Within DFT-HSE06, the TaHfCN(11-20) surface (space group P3m1) (d_slab = 7.7 Å) (remark: doubtful: it includes the strain energy of another functional's geometry) is found to have a surface energy γ of 3.3 J m-2.